A (110)-oriented surface of zincblende AlN (10.8 Å film) was studied in DFT-r2SCAN, where its ionization potential (IP) equals 5.7 eV. As measured, AlN (P63mc) has an ionisation energy of 9.5 eV (air-exposed epitaxial film, unchanged after sputter and anneal, synchrotron ARUPS).

Ge2MgO6Zn (space group Cm, no. 8) was studied in DFT-PBEsol, where its density equals 4.963 g/cc, its mean distance to the closest neighbouring atom equals 1.819 Å, its length of lattice vector a equals 12.77 Å, its unit-cell edge length b equals 3.045 Å, its lattice parameter c equals 5.819 Å and its angle between the a and c axes of the conventional cell equals 101.9 °.

Within DFT-r2SCAN, mercury at the scandium position in TlScS₂ (space group P6₃/mmc) (1-in-8 doping, with +1% equibiaxial strain parallel to (0001)) is found to have an energy of substitution of 6.5 eV.

Within PET-OMat-S (machine-learned potential), a (001)-oriented surface of Pd (13.7 Å film) is found to have a surface energy σ of 1.5 J m-2. In experiments on Pd (fcc, Fm-3m), the mean surface energy is 2.1 J/m².

Within MACE-MPA-0+D3(BJ) (machine-learned potential), Sc3InGa2N6 (space group C2/m) is found to have a B0 of 201 GPa.

Within SevenNet-l3i5 (machine-learned potential), Al2CTe (space group R3m) (remark: without LO-TO splitting) is found to have a highest Γ-point phonon frequency of 623 1/cm.

Within DFT-PBEsol, a (11-20)-oriented surface of C2NbV (space group P-6m2, no. 187) (9.1 Å film) is found to have a surface energy σ of 3.2 J m-2.

Within PW91, a (11-20)-oriented surface of In2NP (space group P3m1, no. 156) (3.9 Å film) is found to have a calculated min. direct gap of 1.798 eV.

Within DFT (LDA), GeO6SnZn2 (space group C2/m, no. 12) is found to have a mh* (harmonic average over directions) of 3.511 m₀ and a ΔE_mix vs. C2/m ZnSnO3 and C2/m ZnGeO3 of 2.123 meV/atom.

Within DFT-r2SCAN, a (110)-oriented surface of GeSnTe2 (space group P4/mmm, no. 123) (12.2 Å film) is found to have an ionization potential (IP) of 4.1 eV.

CNbTa (space group P3m1, no. 156) was studied in DFT-PBE, where its mean atomic volume equals 14 Å³ per atom.

Within DFT-PBEsol, a (110)-oriented surface of cubic AsB (8.5 Å film) is found to have an ionization potential (IP) of 5.2 eV.